First-principles data

SrAu₄Ga [Cmcm] / r2SCAN meta-GGA / Sr 4d projected DOS at the Fermi level (states/eV per Sr atom) 0.32 / Au 5d projected DOS at the Fermi level (states/eV per Au atom) 0.078 / Ga 4s projected DOS at the Fermi level (states/eV per Ga atom) 0.10 / Ga 4p projected DOS at the Fermi level (states/eV per Ga atom) 0.50
TlBa₃IrO₆ [R-3c] / r2SCAN meta-GGA / energy above the convex hull 0.0 meV per atom / cohesive energy per atom 5.01 eV per atom / ρ_calc 8.32 g/cc / heat of formation with spin-orbit effects included -2.061 eV per atom
Ca₂Mg₁₂Al₇ [P-3] / r2SCAN meta-GGA / mean Bader effective charge Q_B of Ca 1.24 e / mean Bader effective charge Q_B of Mg 1.36 e / mean Bader effective charge Q_B of Al -2.69 e
Ag₇Au₅ [Pmm2] / r2SCAN meta-GGA / interband imaginary permittivity ε″ at 3 eV 4.1 / interband imaginary permittivity ε″ at 5 eV 4.3